## KFeScS3 in P21/m
r²SCAN results
hole mass (at 3° from [101]): 1.7 m_e
hole mass (along b): 7.3 m_e
hole mass (at 7° from [10−1]): 41 m_e

## Cl4 Sr1 Zn1 in I41/a, #88
r²SCAN+rVV10 results
electrons per atom (filled shells, Zn 3d): 10
band centre from the valence band top (filled shells, Zn 3d): -4.89 eV
electrons per atom (filled shells, Cl 3p): 5.7
band centre from the valence band top (filled shells, Cl 3p): -1.40 eV